Calculated properties

crystal & case & theory & remark & lattice constant a [Å] & lattice constant c [Å] \\
\hline
layered hexagonal Al0.75Sc0.25N (layers constrained to be planar) co-doped with 4.17% Mg on the cation sublattice and 4.17% O on the anion sublattice & σ = 0, single SQS configuration, Al34Sc12Mg2N46O2 & DFT (PBEsol) & not checked against measurements & 3.405 & 4.259 \\